First-principles data

F<sub>5</sub>FeOZr (Imma); DFT-PBE; ρ<sub>calc</sub>: 2.91 g/cm3; energy above the lowest-energy combination of other phases: 28 meV atom⁻¹; E<sub>coh</sub>: 5.42 eV/atom
BaSr3FeO5 (Cmcm); r2SCAN+U; ρ<sub>calc</sub>: 5.15 g/cm3; energy above the lowest-energy combination of other phases: 70 meV atom⁻¹